DFT results

Q: What does WC give for CoPdPt2N in P4/mmm?
A: The net magnetic moment μ is 0.40 Bohr magnetons per atom.